| crystal | space group | case | functional | remark | specific surface energy [J/m2] |
|---|---|---|---|---|---|
| Pd6Ag5Bi | Cmmm | (010) surface, 6.2 Å film | hybrid DFT (HSE06) | doubtful: it includes the strain energy of another functional's geometry | 1.08 |
| rock-salt PbTe | Fm-3m | (110) surface, 13.7 Å film | DFT (LDA) | doubtful: it includes the strain energy of another functional's geometry | 0.42 |
| TiMnSb | P4/nmm | (100) surface, 8.1 Å film | PET-OMat-S (machine-learned potential) | - | 1.38 |
| Cs2ThI6(0001) surface | P-3m1, trigonal | slab thickness = 13.7 Å | DFT (r2SCAN) | - | 0.04 |
| Sc2VC2 | C2/c | (010) surface, 9.7 Å film | DFT (PBEsol) | - | 2.22 |
| MoPt4(100) surface | I4/m, tetragonal | slab thickness = 12.4 Å | r2SCAN+SOC | doubtful: it includes the strain energy of another functional's geometry | 2.65 |
| TaWGe | P-62m | (10-10) surface, 6.1 Å film | optB88-vdW | doubtful: it includes the strain energy of another functional's geometry | 2.37 |
| CaYPt2(110) surface | P4/mmm, tetragonal | slab thickness = 12.2 Å | DFT (r2SCAN) | - | 1.05 |
| Ca3PtGa3Sn2(10-10) surface | P-62m, hexagonal | slab thickness = 6.2 Å | PET-MAD-S 1.6 (machine-learned potential) | - | 0.83 |
| HfMoSi4(110) surface | P4/mmm, tetragonal | slab thickness = 9.1 Å | DFT (PBEsol) | - | 1.98 |
| TaNiP(010) surface | Pnma, orthorhombic | slab thickness = 3.6 Å | PET-MAD-S 1.6 (machine-learned potential) | - | 2.15 |
| RuRh2(001) surface | I4/mmm, tetragonal | slab thickness = 11.3 Å | PET-OMAD-S (machine-learned potential) | - | 2.37 |
| Nb4Au(001) surface | C2/m, monoclinic | slab thickness = 16.2 Å | DFT (PBEsol) | - | 2.40 |
| Mg3PtGa3Ge2(10-10) surface | P-62m, hexagonal | slab thickness = 5.8 Å | BEEF-vdW | doubtful: it includes the strain energy of another functional's geometry | 0.74 |
| YScAg4 | P4/mmm | (101) surface, 10.0 Å film | vdW-DF3-opt2 | doubtful: it includes the strain energy of another functional's geometry | 1.53 |
| CaAl2Te4(100) surface | P4/nbm, tetragonal | slab thickness = 8.0 Å | r2SCAN+D4 | doubtful: it includes the strain energy of another functional's geometry | 0.24 |
| BaYZn2Ge2 | P-3m1 | (11-20) surface, 8.5 Å film | DFT (PBEsol) | - | 0.98 |
| K2MnCl4Br2 | I4/mmm | (101) surface, 17.0 Å film | vdW-DF-C09 | doubtful: it includes the strain energy of another functional's geometry | 0.23 |
| Sn4BiTe5 | I4/m | (110) surface, 21.1 Å film | BEEF-vdW | doubtful: it includes the strain energy of another functional's geometry | 0.28 |
| Sr2NiCu3Si2(11-20) surface | P3m1, trigonal | slab thickness = 10.2 Å | SCAN+rVV10 | doubtful: it includes the strain energy of another functional's geometry | 1.24 |
| Ba3MgGe2(010) surface | Ibam, orthorhombic | slab thickness = 23.0 Å | vdW-DF3-opt2 | doubtful: it includes the strain energy of another functional's geometry | 0.49 |
| TaNi5(100) surface | Cmmm, orthorhombic | slab thickness = 9.0 Å | vdW-DF3-opt1 | doubtful: it includes the strain energy of another functional's geometry | 2.84 |
| CrCuAl | P4/nmm | (100) surface, 8.8 Å film | DFT (r2SCAN) | - | 2.49 |
| LuNiAl2(001) surface | Cmcm, orthorhombic | slab thickness = 10.2 Å | DFT (PBEsol) | - | 2.01 |
| RuBiSb(010) surface | P21/c, monoclinic | slab thickness = 13.6 Å | MACE-MPA-0 (machine-learned potential) | - | 0.83 |
| Mg3IrAu2(110) surface | P4/mmm, tetragonal | slab thickness = 6.6 Å | MS0 | doubtful: it includes the strain energy of another functional's geometry | 1.36 |
| MgYSc4 | P4/mmm | (101) surface, 9.6 Å film | MS1 | doubtful: it includes the strain energy of another functional's geometry | 1.13 |
| Cs2PbBr4(100) surface | C2/m, monoclinic | slab thickness = 6.2 Å | hybrid DFT (HSE06) | - | 0.14 |
| Ca2MgSe3(100) surface | Immm, orthorhombic | slab thickness = 4.0 Å | vdW-DF3-opt1 | doubtful: it includes the strain energy of another functional's geometry | 0.74 |
| Y2IrNi(010) surface | P21/m, monoclinic | slab thickness = 4.1 Å | HISS+SOC | doubtful: it includes the strain energy of another functional's geometry | 1.42 |
| Nb4O5(001) surface | P42/nmc, tetragonal | slab thickness = 7.2 Å | DFT (r2SCAN) | - | 2.14 |
| BaLaTe2(11-20) surface | R-3m, rhombohedral | slab thickness = 7.0 Å | MACE-MPA-0 (machine-learned potential) | - | 0.56 |